Simulation summary

r2SCAN + T-matrix and Boltzmann transport run on 3C-SiC, yttrium dopant on a carbon site (Y_C), charge +3, Y relaxed off the site, no free-carrier scattering, 1e20 defects/cm³ (remark: this method missed its lab check on dopants that give free carriers; the defect's scattering is probably a little low; may not be converged in the phonon mesh) finished: lattice thermal conductivity at 300 K with defect scattering from force-constant changes only = 194 W/mK
ωB97M-V//ωB97X-D3(BJ) run on gaseous SiH3(CH2SiMe3), name: (trimethylsilylmethyl)silane finished: carbon 2p content of the orbital vacated by vertical electron removal = 63 %, silicon 3p content of the orbital vacated by vertical electron removal = 21 %, hydrogen 1s content of the orbital vacated by vertical electron removal = 12 %, RMS radius of the orbital vacated by vertical ionization = 2.2 Å
HSE06 run on alpha-AlF3 [R-3c], interstitial Ru (remark: a lower state may be missing; less sure for a partly filled d or f shell; the carriers may be the host's own; a charge may not be stable; the host's gap may be too narrow; the guest may have taken a host atom's site; this method missed its lab check) finished: (4+/3+) charge transition level above the VBM = 0.73 eV, (4+/3+) charge transition level below the CBM = 9.81 eV
r2SCAN+rVV10 run on amorphous Al3O3N, reaction Al-O + H2O → Al-OH + H-O of one molecule with one Al-O bond, at one 1.79 Å bond picked as typical, with the attacked Al bonded to 2 O and 2 N, and the leaving O to 3 Al at angles of 89° and 131° to the bond (remark: a learned potential made the glass; other bonds change too; the attacked bond doesn't fully break) finished: ZPE correction to the reaction energy (from the gas-phase molecule and pristine glass) = 0.15 eV